Formula & Symmetry & Case & Functional & Lattice thermal conductivity along the a axis within a single 100 nm grain [W/(m K)] & b-axis lattice thermal conductivity of a single 100 nm grain [W/(m K)] & c-axis κ_ph within one 100 nm crystallite [W/(m K)] \\
\hline
lanthanum(III) molybdate & C2/c, #15 & 300 K & DFT (r2SCAN) & 1.4 & 1.2 & 1.1 \\
CuIn₅Te₈ & P4̄2m, #111 & 300 K & r²SCAN+rVV10 & 1.6 & 1.6 & 1.2 \\
MgMn₂V₂O₈ & Amm2, #38 & 600 K & r²SCAN+U & 1.7 & 1.9 & 1.6 \\
BaYAgS3 & Cmcm & at 300 K & DFT (r2SCAN) & 2.2 & 0.86 & 1.3 \\
lithium chromium pyrophosphate & P2₁, #4 & 300 K & r²SCAN+U & 4.2 & 3.4 & 3.4 \\
BaBiO₂Cl & Cmcm, #63 & 600 K & DFT (r2SCAN) & 1.5 & 0.50 & 2.8 \\
SrCaYBiO₆ & P1̄, #2 & 300 K & DFT (r2SCAN) & 1.8 & 1.7 & 1.9 \\
Ca₃Mn₂Si₄O₁₄ & C2/c, #15 & 300 K & r²SCAN+U & 1.9 & 2.0 & 1.6 \\
Ba₂TeS & R3̄m, #166 & 300 K & r²SCAN+rVV10 & 2.4 & 2.4 & 2.7 \\
Sr₂ZnP₂ & Cmc2₁, #36 & 300 K & r²SCAN+rVV10 & 1.6 & 0.55 & 1.2 \\
La₆UO₁₂ & R3̄, #148 & 300 K & DFT (r2SCAN) & 2.8 & 2.8 & 3.1 \\
Mg2FePtO6 & R3 & at 600 K & r²SCAN+U & 3.3 & 3.3 & 2.8 \\
RbCr(SO₄)₂ & P3̄, #147 & 300 K & r²SCAN+U & 2.5 & 2.5 & 0.72 \\
Nd₂Cu₂O₅ & Pbam, #55 & 300 K & DFT (r2SCAN) & 1.9 & 1.8 & 3.2 \\
SnP₂S₆ & R3, #146 & 600 K & r²SCAN+rVV10 & 2.4 & 2.4 & 0.52 \\
cobalt(II) orthosilicate & Pnma, #62 & 300 K & r²SCAN+U & 2.8 & 4.9 & 5.1 \\
NaP₂ & C2/m, #12 & 600 K & DFT (r2SCAN) & 0.62 & 2.7 & 0.72 \\
SrGeO3 & C2/c & at 600 K & DFT (r2SCAN) & 1.1 & 1.0 & 1.6 \\
AgAlGeO4 & I-4 & at 600 K & DFT (r2SCAN) & 1.5 & 1.5 & 1.2 \\
lanthanum metaborate & C2/c, #15 & 300 K & DFT (r2SCAN) & 5.7 & 2.7 & 2.7 \\
Cs₂Ni₃S₄ & P6₃/mmc, #194 & 600 K & r²SCAN+rVV10 & 1.9 & 1.9 & 0.36 \\
Nb₂NiSe₂S₄ & C2/m, #12 & 600 K & r²SCAN+rVV10 & 0.70 & 9.8 & 3.6 \\
CuBeGaSe3 & Cm & at 300 K & DFT (r2SCAN) & 3.8 & 6.0 & 3.5 \\
SrCa₄S₅ & C2/m, #12 & 600 K & DFT (r2SCAN) & 3.0 & 3.9 & 2.8 \\
GeIrTe & P2₁/c, #14 & 600 K & DFT (r2SCAN) & 5.3 & 6.3 & 5.9 \\
Cu₃TaTeSe₃ & R3m, #160 & 600 K & DFT (r2SCAN) & 1.3 & 1.3 & 1.4 \\
SnGeSe₂ & Pmn2₁, #31 & 600 K & r²SCAN+rVV10 & 1.8 & 0.34 & 0.79 \\
Ba₂Pd(PO₄)₂ & C2/m, #12 & 600 K & DFT (r2SCAN) & 1.3 & 2.1 & 1.3 \\
Sr₆YGa(BO₃)₆ & R3̄, #148 & 300 K & DFT (r2SCAN) & 1.7 & 1.7 & 1.9 \\
NaBeAs & P6₃/mmc, #194 & 600 K & DFT (r2SCAN) & 4.5 & 4.5 & 1.0 \\
Na₅TaO₅ & C2/c, #15 & 300 K & DFT (r2SCAN) & 2.7 & 2.0 & 2.3 \\
Ni₂ScSbO₆ & R3, #146 & 600 K & r²SCAN+U & 4.3 & 4.3 & 4.4 \\